Simulation summary

diamond cubic elemental silicon [Fd-3m], point defect Se_Si, net magnetization 1 μB (q = +1), 0 μB (q = 0) / HISS (remark: such barriers missed their lab check, and real ones can be far lower) / Marcus capture barrier (electron capture at charge +1) 0.59 eV
wurtzite GaN [P63mc], Mo on Ga's site, net spin 0 μB at charge +3 and 1 μB at charge +2 / HISS (remark: such barriers missed their lab check, and real ones can be far lower) / Marcus capture barrier (electron capture at charge +3) 1.95 eV / classical capture barrier from the configuration-coordinate curves (hole capture at charge +2) 0.02 eV / Marcus capture barrier (hole capture at charge +2) 0.02 eV
baddeleyite-type hafnium(IV) oxide, nearest-neighbor V_O–F_O pair, O sites: CN = 3 to Hf, d_avg = 2.08 Å, and CN = 3 to Hf, d_avg = 2.08 Å, M = 0 μB (q = +3), 1 μB (q = +2) / DD-r2SCAN (remark: the pair isn't bound at some charges; such barriers missed their lab check, and real ones can be far lower) / Marcus capture barrier (electron capture at charge +3) 0.33 eV
4H-carborundum, point defect Rh_i, total magnetic moment 2 μB for q = +1 and 1 μB for q = 0, metastable configuration at q = +1 / DD-r2SCAN (remark: the carrier changes its orbital on the way; such barriers missed their lab check, and real ones can be far lower) / Marcus capture barrier (hole capture at charge 0) 0.06 eV
β-trisilicon tetranitride, nearest-neighbor H_i–P_Si pair, net magnetization 1 μB (q = +1), 0 μB (q = 0) / HISS (remark: it has rearranged away from the named sites; one charge is never the lowest (negative U); such barriers missed their lab check, and real ones can be far lower) / Marcus capture barrier (electron capture at charge +1) 2.13 eV / classical capture barrier from the configuration-coordinate curves (hole capture at charge 0) 0.11 eV / Marcus capture barrier (hole capture at charge 0) 0.03 eV
monoclinic gallium sesquioxide, point defect N_i, net magnetization 1 μB (q = +4), 0 μB (q = +3) / hybrid DFT (HSE06) (remark: the same atoms are lower as another defect; from an extrapolated curve; such barriers missed their lab check, and real ones can be far lower) / Marcus capture barrier (electron capture at charge +4) 0.47 eV
HfZrO4 (hafnium zirconate) [Pc], point defect Pt_Hf, total magnetic moment 0 μB for q = -2 and 1 μB for q = -3, metastable configuration at q = -3 / DFT (r2SCAN) (remark: one charge is never the lowest (negative U); the host also self-traps holes; from an extrapolated curve; such barriers missed their lab check, and real ones can be far lower) / Marcus capture barrier (hole capture at charge -3) 1.51 eV
m-zirconium(IV) oxide, point defect Te_O, O site surrounded by 3 Zr atoms averaging 2.09 Å away, m_tot(q = +1) = 1 μB, m_tot(q = 0) = 0 μB / HISS (remark: it has rearranged away from the named sites; one charge is never the lowest (negative U); the host also self-traps holes; such barriers missed their lab check, and real ones can be far lower) / Marcus capture barrier (hole capture at charge 0) 0.94 eV
quartz (silicon(IV) oxide) [P3221], point defect Re_Si, net magnetization 1 μB (q = +2), 2 μB (q = +1) / DD-r2SCAN (remark: such barriers missed their lab check, and real ones can be far lower) / Marcus capture barrier (hole capture at charge +1) 0.32 eV
α-aluminum(III) oxide [R-3c], point defect Rh_i, total magnetic moment 0 μB for q = +3 and 1 μB for q = +2, metastable configuration at q = +2 / hybrid DFT (HSE06) (remark: such barriers missed their lab check, and real ones can be far lower) / Marcus capture barrier (electron capture at charge +3) 1.26 eV / classical capture barrier from the configuration-coordinate curves (hole capture at charge +2) 0.86 eV / Marcus capture barrier (hole capture at charge +2) 0.68 eV
sinoite (disilicon dinitride oxide), point defect V_Si, total magnetic moment 0 μB for q = -2 and 1 μB for q = -3, metastable configuration at q = -3 / hybrid DFT (HSE06) (remark: a lower electronic state was found; the carrier changes its orbital on the way; one vibration describes it poorly; such barriers missed their lab check, and real ones can be far lower) / Marcus capture barrier (electron capture at charge -2) 0.01 eV
C (carbon) [Fd-3m], point defect Ru_C, net magnetization 0 μB (q = 0), 1 μB (q = -1) / DD-r2SCAN (remark: such barriers missed their lab check, and real ones can be far lower) / Marcus capture barrier (electron capture at charge 0) 0.03 eV
InGaZnO4 (indium gallium zinc oxide) [P2/m], vanadium substituting for gallium, cation-ordered structure, total magnetic moment 0 μB for q = +2 and 1 μB for q = +1 / HISS (remark: such barriers missed their lab check, and real ones can be far lower) / Marcus capture barrier (electron capture at charge +2) 0.26 eV / classical capture barrier from the configuration-coordinate curves (hole capture at charge +1) 0.02 eV / Marcus capture barrier (hole capture at charge +1) 0.01 eV
diamond-cubic germanium, nearest-neighbor V_Ge–Bi_Ge pair, net magnetization 1 μB (q = -2), 0 μB (q = -3) / HISS (remark: other motions may carry the capture; the carrier moves to other atoms on the way, and a lower barrier may exist; such barriers missed their lab check, and real ones can be far lower) / Marcus capture barrier (hole capture at charge -3) 1.22 eV